First-principles data

1. C14H16P2S6 (space group P-1), at 4 GPa: HSE06+D3(BJ) calculated E_g^dir 0.955 eV
2. Ni2LaCaSi4 (space group Amm2): PET-OMat-S (machine-learned potential) bulk modulus 99 GPa